First-principles data

Calculations on trigonal CaAl₂SiSn [#156] with HSE06 yield a density of states within about 0.2 eV of the Fermi energy of 0.125 states/eV per atom.
With r2SCAN, we obtain for orthorhombic Cu₂SnS₃ (dicopper tin trisulfide) [#44] (biaxially strained by +2% in the (001) plane) (remark: without LO-TO splitting) a maximum zone-center phonon frequency (no LO-TO splitting) of 340 cm-1.
Calculations on orthorhombic Ti₂O₃ (titanium(III) oxide) [#71] with r2SCAN yield an E_f of -3.2 eV per atom. In experiments on Ti2O3 (R-3c), the formation enthalpy is -1521.9 kJ/mol.
Calculations on GeAs2 [Pa-3] with LDA yield a V/N of 20 A^3/atom.
With HSE06, we obtain for AlInGaBAs4 [Pm] a lowest optical phonon frequency at Γ (imaginary shown as negative) of 62.42 cm-1.
Calculations on Al2WO6 [P-31m] (-2.4% biaxial strain in the (0001) plane) with r2SCAN yield a static k value of 21.
With HLE17, we obtain for tetragonal HfCo₂Si₂ [#139] (+2% biaxial strain in (110), no Poisson relaxation) a density of states within about 0.2 eV of the Fermi energy of 0.582 states/eV per atom.
With HSE06, we obtain for CsFeF6 [R-3m] (remark: doubtful: two programs disagree under PBEsol) a largest single-site spin moment (m_max) of 2.623 μ_B.
With WC, we obtain for tetragonal InLu [#123] a density of states within about 0.4 eV of the Fermi energy of 0.743 states/eV per atom.
With PBEsol0, we obtain for rhombohedral Zn₄CdS₄Te [#160] a calculated E_gap of 1.7 eV.
Calculations on rhombohedral InZnPS [#160] with PBEsol yield a bulk modulus of 68 GPa.
With HSE06, we obtain for AuBC4N4 [P-43m] a mass density of 2.780 g/cm^3, a mean nearest-neighbour distance of 1.300 Å, a unit-cell parameter a of 5.711 Å and an average nearest-neighbor distance at the 4-coordinate Au site of 2.212 Å.